Calculated properties

| Formula | Symmetry | Method | Result |
|---|---|---|---|
| RhH2F6 | C2/c, no. 15 | r²SCAN+rVV10 | Vzz at the Rh nucleus -16.1 ×10²¹ V/m²; quadrupole asymmetry parameter for rhodium 0.09; Vzz at the H nucleus 4.00 ×10²¹ V/m²; quadrupole asymmetry parameter for hydrogen 0.01; H NQCC (absolute value) 0.277 MHz; highest ν_NQR(H) 0.208 MHz |
| RhIr3Ge4 | Pm, no. 6 | r2SCAN meta-GGA | Vzz at the Rh nucleus 7.63 ×10²¹ V/m²; quadrupole asymmetry parameter for rhodium 0.77 |
| CaLaY2Te4 | P2/m, no. 10 | r²SCAN+rVV10 | plasma frequency ωp 4.02 eV; root-mean-square Fermi velocity 6.20 ×10⁵ m/s; product of resistivity and mean free path 20.0 ×10⁻¹⁶ Ω m²; minimum plasma frequency 3.81 eV; maximum Drude plasma frequency 4.27 eV; ρ0λ along the best axis 18.1 ×10⁻¹⁶ Ω m² |
| Sr4Pt3Au | Pmm2, no. 25 | r2SCAN meta-GGA | elastic tensor component C44 31.1 GPa; elastic tensor component C55 22.4 GPa; elastic tensor component C66 32.3 GPa |
| CaMnRuP2 | I-4m2, no. 119 | r2SCAN meta-GGA | net magnetic moment μ 0.00 μ_B/atom |
| AcSeF | P63/mmc | r2SCAN meta-GGA | B/G 1.82; compressional wave velocity 4.19 km/s; transverse speed of sound 2.36 km/s; Debye sound velocity vD 2.63 km/s; Debye temperature θD 274 K; minimal lattice thermal conductivity (k_min) 0.61 W/(m K) |
| Rb2Eu2BiSb | P4mm | r²SCAN+rVV10 | mean atomic volume 43.8 Å^3/atom |
| La3Ta2P2N4 | I4/mmm, no. 139 | r2SCAN meta-GGA | real part of the dielectric constant at a wavelength of 633 nm 14; imaginary part of the dielectric function at 633 nm 8.0 |
| Pd12Pt6Sn | R-3, no. 148 | r2SCAN meta-GGA | occupation n_5p per Sn atom 2.5; tin 5p band centre (filled states only, Fermi level at zero) -4.28 eV |
| Rb4K2In2O5 | C2/m | r²SCAN + SOC | r2SCAN band gap with spin-orbit coupling 2.01 eV |
| FrTl2NbS4 | I-42m, no. 121 | r²SCAN+rVV10 | distance to the convex hull 24 meV/atom; density 5.65 g/cm³; energy of formation including the spin-orbit interaction -0.943 eV per atom |
| CaCrRhP2 | I-4m2, no. 119 | r2SCAN meta-GGA | plasma frequency ωp 2.16 eV; root-mean-square Fermi velocity 2.67 ×10⁵ m/s; product of resistivity and mean free path 31.0 ×10⁻¹⁶ Ω m²; minimum plasma frequency 1.66 eV; maximum Drude plasma frequency 2.37 eV; ρ0λ along the best axis 24.8 ×10⁻¹⁶ Ω m² |